DD-PBE0 on HSE06 geometries run on MgO (Fm-3m), Sc on Mg's site next to a vacancy of O, charge 0, spin 1/2, about C2v symmetry, nucleus: Sc with 5 O at 2.13 to 2.25 Å, part of the defect and with the most spin (remark: transition-metal guests' couplings missed their lab check; the orbital term is left out, and may be large) finished: scandium-45 isotropic hyperfine constant = -58.9 MHz, b(⁴⁵Sc) (where A∥ = a + 2b) = -35.2 MHz